amorphous In-Ga-Zn-O (In:Ga:Zn = 2:3:1), O atom (bonded to 2 Ga and 1 Zn; 2.74 Å from the defect) at an O vacancy holding one H (charge +1; as H on metal; the missing O was bonded to 2 Ga and 1 Zn; nearest metals Ga at 1.7 Å, Zn at 2.2 Å, Ga at 2.2 Å, Zn at 2.8 Å and Ga at 3.2 Å) | HSE06 on r2SCAN geometries (remark: such values missed their lab check; a learned potential made the glass; includes a lasting rearrangement of the glass) | ¹⁷O NMR quadrupolar coupling parameter C_Q: 4.99 MHz
the reaction NiCl2* + H* → NiCl* + HCl* on Ni/Si-terminated NiSi(010) (axes b < a < c) | harmonic transition-state theory on rev-vdW-DF2 (remark: this method missed its lab check on barriers; the surface itself rearranges) | log10 of the forward rate coefficient in s⁻¹ per surface site at 200 °C, for unit coverages of the reactants: 0.9 | log10 of the forward rate coefficient in s⁻¹ per surface site at 300 °C, for unit coverages of the reactants: 3.1 | log10 of the forward rate coefficient in s⁻¹ per surface site at 400 °C, for unit coverages of the reactants: 4.7 | log10 of the reverse rate constant in s⁻¹ at 300 °C, per site at unit coverages: 10.7
(101) facet of SiO2 in the α-cristobalite phase capped with 4.9 NH2 per nm², surface Si atom (bonded to 3 O, and to O of the adsorbate; 1.5 Å below the adsorbate-free surface's top heavy atom) beside reacted atomic O (turned into H2NO (with NH2 from the slab, on Si)), adsorption density 0.61 nm⁻² | PBEsol ΔSCF on r2SCAN+rVV10 geometries (remark: its lab check passed, but had no case like this; one of several forms of this termination; the surface is metastable, as it has a lower form; other products may be lower) | Si 2p3/2 core ionization energy (relative to the vacuum level of the surface with no adsorbate, calibrated using one experimental peak): 106.82 eV | Si 2p3/2 chemical shift referenced to the substrate's own Si 2p3/2 line: 0.03 eV
amorphous InGaZnO4 with 6.9 OH per nm², band of the O-H stretch of hydrogen-bonded OH bonded to Ga and In (one mode per cell) at the reacting site before the step O-ZrCl3* + H2O → O-ZrCl2(OH)* + HCl (earlier: ZrCl4 binds at O-H and loses Cl as HCl), 1.2 nm² cell | DFT-PBEsol (remark: one small patch, and a learned potential made the glass; other bonds also changed, which the equation doesn't show) | average bond length for the stretching mode: 1.002 angstrom
amorphous In-Ga-Zn oxide (In:Ga:Zn = 2:1:1), In atom (bonded to 5 O; to 6 O without the defect; 2.66 Å from the defect) at an O vacancy holding two H (charge +2; as one H on metal and a hydroxyl; the missing O was bonded to 1 In, 2 Ga and 1 Zn; nearest metals Ga at 1.7 Å, Zn at 2.0 Å, In at 2.2 Å, Ga at 2.9 Å and In at 3.8 Å) | DFT-r2SCAN (remark: such values missed their lab check, which had only other elements; a learned potential made the glass) | ¹¹⁵In NMR quadrupolar coupling parameter C_Q: -204 MHz | asymmetry parameter of the nuclear quadrupole interaction: 0.59
Al(111) with Cr in a quarter of its top layer | DFT-PBEsol (remark: the added element's arrangement is assumed) | vacuum work function: 4.18 eV
zinc-blende Si0.5Ge0.5, Mn interstitial, an ordered alloy, charge 0, spin 3/2, about C3v symmetry, nucleus: Si with 4 Ge at 2.38 to 2.43 Å and 1 Mn at 2.53 Å, 2.53 Å from the atom with the most spin | PBEsol on HSE06 geometries (remark: the ground state is unsure; the isotropic part lacks core polarization) | Fermi-contact hyperfine coupling a for silicon-29: 4.80 MHz | ²⁹Si anisotropic hyperfine parameter b (with A∥ = a + 2b): 1.23 MHz
reaction Ni(CH2CHCH2)2* → Ni(CH2CHCH2)* + CH2CHCH2* on Ni-terminated δ-Ni2Si(100) (axes b < a < c) precovered with 2.9 N(CH3)2 per nm², simulation cell of 1.05 nm² in the surface plane | harmonic transition-state theory on RPBE//rev-vdW-DF2 (remark: the layer rearranges into a higher form than its reference, and a lower one may exist; DFT didn't follow the whole path; may be too fast, as any rise to the separated fragments isn't counted) | log10 of the reactive sticking probability at 300 °C, assuming no blocking by the layer: -15.6
bare Ru(0001) surface, C atom (bonded to H, 2 C and Ni; one of 4 alike) of intact adsorbed NiCp2, adsorption density 0.99 nm⁻² | r2SCAN on r2SCAN+rVV10 geometries (remark: partly dissociated, with a bond stretched by over 18%) | ground-state q_Bader(C): -0.06 e | final-state partial charge on C from Bader analysis, including the charge of the core hole: -1.22 e | adsorbate Bader electron gain in the core-hole state (overstates charge transfer): 0.88 | initial-state C 1s CLS range over like atoms (max − min): 0.21 eV
isolated HF molecule on a perfect, unsupported InSe monolayer | HSE06-D3(BJ) on r2SCAN+rVV10 geometries (remark: r2SCAN+rVV10 missed its lab check on the few such cases measured; bonds of the sheet break open; the molecule splits and forms again on the way; partly strain, at r2SCAN+rVV10's lattice constant) | energy of the penetration transition state with respect to the free gas: 1.60 eV | through-plane migration barrier (physisorbed state → TS): 1.77 eV
AlN, C incorporated on the N sublattice neighboring Be incorporated on the Al sublattice, charge -1, spin 1/2, about C3v symmetry, nucleus: Al with 4 N at 1.89 to 1.90 Å, 4.79 Å from the atom with the most spin, mean of 3 alike | r2SCAN on HSE06 geometries (remark: the isotropic part lacks core polarization) | a_iso(²⁷Al): 8.85 MHz | b(²⁷Al) = (A_∥ − A_iso)/2: 1.12 MHz
m-ZrO2, Ti incorporated on the Zr sublattice neighboring F incorporated on the O sublattice, defect charge 0, S = 1/2, O position (3 × Zr, d_avg = 2.09 Å), ~C1 point symmetry | DFT-HSE06 | total net spin on fluorine atoms: 0.01 electrons | total net spin on oxygen atoms: 0.06 electrons | total net spin on titanium atoms: 0.90 electrons | total net spin on zirconium atoms: 0.02 electrons
Al(iPr-amd)Cl2 adsorbed on Al-terminated NiAl(100), iPr-amd: N,N'-diisopropylacetamidinate | rev-vdW-DF2 (remark: this method missed its lab check on binding energies) | harmonic Gibbs free energy of adsorption at 10 Pa and 200 °C: -1.01 eV | harmonic Gibbs free energy of adsorption at 10 Pa and 300 °C: -0.67 eV | harmonic Gibbs free energy of adsorption at 10 Pa and 400 °C: -0.33 eV
amorphous Ga-Zn-O with Ga:Zn = 5:1, Ga atom (bonded to 4 O at 1.82 to 1.86 Å) (the highest in coupling of 3 such), non-defective cell, melt-quench realization 3 | r2SCAN with semicore states (remark: such values missed their lab check; a learned potential made the glass) | ⁷¹Ga quadrupolar coupling constant C_Q: 16.4 MHz
rhombohedral BaTiO3, Zn incorporated on the Ti sublattice | DFT-HSE06 (remark: a charge may not be stable; the host's gap is unsure) | charge-state transition level (+1/+2) under the CBM: 3.90 eV
SiO2/GaN structure with polar interfaces, Ga dangling bond (backed by three N) (charge +1; 1.1 Å into the GaN from the interface at the Ga face (0001) of GaN; nearest its centre are Ga at 0.0 Å, N at 1.9 Å and N at 1.9 Å) in a stack | PBEsol on HSE06 geometries (remark: atoms' shifts narrowly missed their lab check; one small model of the interface) | initial-state Ga 2p binding energy shift due to the defect, for a single atom 0.0 Å from the defect centre: 1.79 eV | initial-state ΔBE(N 1s) due to the defect (single atom, lower ΔBE of 2 site types 1.9 Å from defect center): 0.89 eV | mean initial-state N 1s core-electron binding energy shift (ΔCEBE) induced by the defect on 2 atoms lying 1.9 Å from its centre, the higher in value of 2 classes at that radius: 0.97 eV | initial-state N 1s binding energy shift due to the defect, for a single atom 2.9 Å from the defect centre: 0.60 eV | defect-induced Ga 2p BE shift without final-state effects (mean of 2 atoms 2.9 Å from the defect center): 0.62 eV | initial-state Ga 2p binding energy shift due to the defect, for a single atom 3.0 Å from the defect centre: 0.63 eV
the gas-phase ligand exchange SiH2I2 + SiCl4 → SiHClI2 + SiHCl3 | ωB97X-D3(BJ) | entropy of the singlet transition state relative to the separated reactants at 298 K and 1 bar: -173.1 J/(mol K) | change in zero-point energy on going from the free reactants to the singlet transition state: 4.2 kJ mol⁻¹
substitutional Mn impurity at a lattice site 0.7 Å beneath the (111) surface of Mo | RPBE on rescaled rev-vdW-DF2 geometries (remark: the same calculation in rev-vdW-DF2 missed its lab check on pure metals) | substitution energy E_sub (references: gas-phase Mn atom, bulk solid Mo): -3.08 eV | energy change on moving the impurity to this site from an equivalent site 5.2 Å below the surface: -0.43 eV
gas-phase abstraction Ti(N(CH3)2)2Cl2 + H → Ti(CH3NCH2)(N(CH3)2)Cl2 + H2 | transition-state theory with Eckart tunneling on ωB97M-V//ωB97X-D3(BJ) (remark: not checked against measurements) | log10(k_∞/cm³ molecule⁻¹ s⁻¹) at 100 °C: -13.5 | log10(k_∞/cm³ molecule⁻¹ s⁻¹) at 200 °C: -13.0 | log10(k_∞/cm³ molecule⁻¹ s⁻¹) at 300 °C: -12.6 | log10(k_∞/cm³ molecule⁻¹ s⁻¹) at 400 °C: -12.3
GaP:Se (F-43m, [Se] = 1.5×10²¹ cm⁻³, 6.25% of the P sublattice), periodic dopants in charge state q = 0, undoped lattice parameters from r2SCAN, w/o SOC | TASK on r2SCAN geometries (remark: the same calculation in HSE06 missed its lab check) | computed doping-induced band gap change between the host-like band edges: -0.032 eV
bare Cu2O(111), reaction AlMe3 → AlMe2* + Me* (dissociative adsorption), periodic cell with a 1.24 nm² cross section | rev-vdW-DF2//r2SCAN+rVV10 (remark: not checked against measurements; the reference surface relaxed to a lower form) | relative energy of the product (non-interacting reactants taken as zero): -2.56 eV
GaN, Sn incorporated on the Ga sublattice neighboring Ca incorporated on the Ga sublattice, global-minimum configuration found for each charge state | HSEsol (remark: not checked against measurements) | defect relaxation volume in charge state +1 at E_F = E_VBM: 16.9 Å3 | V_rel (q = +1, E_F = CBM): 22.8 Å3 | dΔE_f/dε for (001) in-plane biaxial strain (positive in tension), q = +1, ε_F = 0 at the VBM: -417 meV/% | lowest slope of formation energy vs. tensile strain among defect orientations, uniaxial stress along [100], charge +1, Fermi level at the valence band maximum: -143 meV/% | max ∂E_form/∂ε for [100] uniaxial stress, tension positive, maximum taken over orientations, charge state q = +1, ε_F = VBM: -137 meV/%
gas-phase dissociative electron attachment e⁻ + RuH(hfac)(CO)2 → RuH(CO)2⁻ + hfac, hfac: hexafluoroacetylacetonato | B2GP-PLYP-D3(BJ)//ωB97X-D3(BJ) (remark: not checked against measurements) | 0 K thermochemical limit for the reaction: 2.95 eV
cubic ZrN [Fm-3m, no. 225], uniaxial strain ⊥ (110), zero transverse strain | DFT-r2SCAN (remark: past the first instability in r2SCAN) | volume change at 18% tensile strain: 18.0 % | volume change at 21% tensile strain: 21.0 % | volume change at 24% tensile strain: 24.0 % | volume change at 27% tensile strain: 27.0 % | volume change at 30% tensile strain: 30.0 % | volume change at 33% tensile strain: 33.0 %
the gas-phase ligand exchange TiF4 + SnCl4 → TiClF3 + SnCl3F | ωB97M-V//ωB97X-D3(BJ) (remark: not checked against measurements) | relative enthalpy ΔH of the singlet TS in step 1 of 2 at 298 K (separated reactants as zero): 27.6 kJ mol⁻¹
the aqueous equilibrium [As(C2H4NO2)(OH)2] + C2H5NO2 ⇌ [As(C2H4NO2)2(OH)] + H2O, ligand, in any protonation state: glycinate | LC-ωPBE-D3(BJ)/SMD//B3LYP-D4 with no outer waters (remark: not checked against measurements, and ωB97M-V/SMD's mean absolute error on binding constants is 9.3 log units) | log K at 25 °C: -4.1
dissociation of adsorbed Rh(hfac)(CO)2 into adsorbed Rh(hfac)(CO) and adsorbed CO on Rh(111) carrying 7.6 preadsorbed H atoms per nm², 1.57 nm² cell, hfac: hexafluoroacetylacetonate | optB88-vdW//rev-vdW-DF2 (remark: the same calculation in rev-vdW-DF2 missed its lab check on clean surfaces' barriers; the barrier may be too high, as the path starts above the reactants' lowest state) | reaction barrier measured from the adsorbed reactant: 0.32 eV | E_TS relative to the gas-phase reactant: -2.78 eV | E_TS(covered) − E_TS(clean), both relative to the gas phase: 0.26 eV
one Cd atom on a perfect, vacancy-free 1T-PtS2 ML sheet (freestanding) | RPBE on r2SCAN+rVV10 geometries (remark: not checked against measurements; the highest hop lies on one face, not in the crossing) | activation energy for penetration of the sheet from the site where it lands: 2.84 eV
hexagonal VN [P-6m2, no. 187], added Cd atom, V-site kick-out, with the displaced V kept in the cell | DFT-r2SCAN (remark: a structure wasn't relaxed in its final electronic state) | net Bader charge of cadmium: 0.62 e | local magnetic moment on Cd: 0 μ_B | relaxation volume: 28.1 Å3 | minimum Cd-N distance: 2.07 angstrom | minimum Cd-V distance: 2.17 angstrom
amorphous In-Ga-Zn oxide (In:Ga:Zn = 10:1:1), O atom (bonded to 2 In and 1 Ga; 3.19 Å from the defect) at interstitial H (charge +1; as a hydroxyl; nearest metals In at 2.8 Å, Zn at 2.8 Å, In at 2.9 Å, Ga at 3.4 Å and In at 3.7 Å) | DFT-r2SCAN (remark: such values missed their lab check; a learned potential made the glass; includes a lasting rearrangement of the glass) | ¹⁷O NMR quadrupolar coupling parameter C_Q: 4.70 MHz | asymmetry parameter of the nuclear quadrupole interaction: 0.62
GaP, Ga vacancy neighboring Te incorporated on the P sublattice, charge -1, spin 1/2, about Cs symmetry, nucleus: P with 4 Ga at 2.36 to 2.38 Å, 3.79 Å from the atom with the most spin | DFT-HSE06 (remark: the isotropic part lacks core polarization) | isotropic hfcc a(³¹P): 41.9 MHz | dipolar ³¹P hyperfine coupling T (A∥ = A_iso + 2T): 15.6 MHz
diffusion of Mg in the plane of the coincidence interface of Rh(111) with Si-terminated 3C-SiC(111), 4:3 surface unit cells, twist angle 30°, in-plane strain in SiC of 0.7% and 0.7% | DFT-PBEsol (remark: the same calculation in r2SCAN missed its lab check; an idealized interface) | energy of the segregated solute minus that at its most stable site in bulk Rh: -0.30 eV